Simulation summary

formula  symmetry  system  theory  E_f [eV]
zinc-blende AlP  F-43m  neutral Al-on-P antisite, 54-atom cell, P-rich  PBE  5.5